First-principles data

According to r2SCAN + spin-orbit coupling, Ba3 O1 Sn1 (space group Imma, no. 74) (remark: The undoped crystal's own electrons and holes change the coefficient by 10 μV/K or more up to 10¹⁹ per cm³ at 300 K, up to 10²⁰ at 600 K and up to 10²⁰ at 900 K, and the second set's often at heavier doping and lower temperature too. Those values hang on the gap, and on giving electrons and holes the same relaxation time. r2SCAN usually makes a gap too narrow. HSE06 gives these bands a gap of 0.02 eV) has an undoped electrical conductivity over relaxation time along the a axis at 300 K of 1.7 ×10¹⁸ per Ω m s, an undoped electrical conductivity over relaxation time along the a axis at 600 K of 4.5 ×10¹⁸ per Ω m s, an undoped electrical conductivity over relaxation time along the a axis at 900 K of 7.7 ×10¹⁸ per Ω m s, a relaxation-time-normalized electrical conductivity of the undoped crystal parallel to the b axis at 300 K of 1.7 ×10¹⁸ per Ω m s, a relaxation-time-normalized electrical conductivity of the undoped crystal parallel to the b axis at 600 K of 4.4 ×10¹⁸ per Ω m s and a relaxation-time-normalized electrical conductivity of the undoped crystal parallel to the b axis at 900 K of 7.5 ×10¹⁸ per Ω m s.
At the r2SCAN + spin-orbit coupling level, Pb2 Te3 (space group C2/c, no. 15) (remark: The undoped crystal's own electrons and holes change the coefficient by 10 μV/K or more up to 10¹⁸ per cm³ at 300 K, up to 10¹⁹ at 600 K and up to 10²⁰ at 900 K, and the second set's often at heavier doping and lower temperature too. Those values hang on the gap, and on giving electrons and holes the same relaxation time. r2SCAN usually makes a gap too narrow. HSE06 gives these bands a gap of 0.42 eV) shows a relaxation-time-normalized electrical conductivity of the undoped crystal at 300 K of 0.016 ×10¹⁸ per Ω m s, a relaxation-time-normalized electrical conductivity of the undoped crystal at 600 K of 0.70 ×10¹⁸ per Ω m s and a relaxation-time-normalized electrical conductivity of the undoped crystal at 900 K of 3.0 ×10¹⁸ per Ω m s.
According to HSE06 + spin-orbit coupling, Pt3 Sb1 (space group I4/mmm, no. 139) has a relaxation-time-normalized electrical conductivity of the undoped crystal at 300 K of 75 ×10¹⁸ per Ω m s, a relaxation-time-normalized electrical conductivity of the undoped crystal at 600 K of 76 ×10¹⁸ per Ω m s and a relaxation-time-normalized electrical conductivity of the undoped crystal at 900 K of 78 ×10¹⁸ per Ω m s.
According to HSE06 + spin-orbit coupling, Ge5TeSe4 (space group C2/m) has a σ/τ (no doping, third principal direction, T = 300 K) of 0.0025 ×10¹⁸ per Ω m s, a σ/τ (no doping, third principal direction, T = 600 K) of 0.21 ×10¹⁸ per Ω m s and a σ/τ (no doping, third principal direction, T = 900 K) of 1.3 ×10¹⁸ per Ω m s.
According to r2SCAN + spin-orbit coupling, Al1 Cu1 Pt2 (space group P4/mmm, no. 123) (remark: The undoped crystal's own electrons and holes change the coefficient by 10 μV/K or more up to 10²¹ per cm³ at 300 K, up to 10²¹ at 600 K and up to 10²¹ at 900 K, and the second set's often at heavier doping and lower temperature too. Those values hang on the overlap, and on giving electrons and holes the same relaxation time) has an undoped electrical conductivity over relaxation time along the a axis at 300 K of 270 ×10¹⁸ per Ω m s, an undoped electrical conductivity over relaxation time along the a axis at 600 K of 270 ×10¹⁸ per Ω m s, an undoped electrical conductivity over relaxation time along the a axis at 900 K of 270 ×10¹⁸ per Ω m s, a conductivity-to-relaxation-time ratio (undoped, c direction, 300 K) of 500 ×10¹⁸ per Ω m s, a conductivity-to-relaxation-time ratio (undoped, c direction, 600 K) of 500 ×10¹⁸ per Ω m s and a conductivity-to-relaxation-time ratio (undoped, c direction, 900 K) of 510 ×10¹⁸ per Ω m s.
According to HSE06 + spin-orbit coupling, AlSnSe2 (space group I4/mcm) has an undoped electrical conductivity over relaxation time along the a axis at 300 K of 90 ×10¹⁸ per Ω m s, an undoped electrical conductivity over relaxation time along the a axis at 600 K of 91 ×10¹⁸ per Ω m s, an undoped electrical conductivity over relaxation time along the a axis at 900 K of 90 ×10¹⁸ per Ω m s, a conductivity-to-relaxation-time ratio (undoped, c direction, 300 K) of 600 ×10¹⁸ per Ω m s, a conductivity-to-relaxation-time ratio (undoped, c direction, 600 K) of 590 ×10¹⁸ per Ω m s and a conductivity-to-relaxation-time ratio (undoped, c direction, 900 K) of 590 ×10¹⁸ per Ω m s.
At the r2SCAN + spin-orbit coupling level, Cd2 Mg1 O4 Zn1 (space group Imma, no. 74) (remark: The undoped crystal's own electrons and holes change the coefficient by 10 μV/K or more up to 10¹⁸ per cm³ at 900 K, and the second set's often at heavier doping and lower temperature too. Those values hang on the gap, and on giving electrons and holes the same relaxation time. r2SCAN usually makes a gap too narrow. HSE06 gives these bands a gap of 1.92 eV) shows a relaxation-time-normalized electrical conductivity of the undoped crystal at 600 K of 0.00069 ×10¹⁸ per Ω m s and a relaxation-time-normalized electrical conductivity of the undoped crystal at 900 K of 0.032 ×10¹⁸ per Ω m s.
According to r2SCAN + spin-orbit coupling, calcium triphosphide (space group P-1, no. 2) (remark: The undoped crystal's own electrons and holes change the coefficient by 10 μV/K or more up to 10¹⁹ per cm³ at 300 K, up to 10²⁰ at 600 K and up to 10²⁰ at 900 K, and the second set's often at heavier doping and lower temperature too. Those values, of which some even have their sign reversed, hang on the gap, and on giving electrons and holes the same relaxation time. r2SCAN usually makes a gap too narrow. HSE06 gives these bands a gap of 0.33 eV) has a relaxation-time-normalized electrical conductivity of the undoped crystal at 300 K of 0.79 ×10¹⁸ per Ω m s, a relaxation-time-normalized electrical conductivity of the undoped crystal at 600 K of 2.2 ×10¹⁸ per Ω m s and a relaxation-time-normalized electrical conductivity of the undoped crystal at 900 K of 4.1 ×10¹⁸ per Ω m s.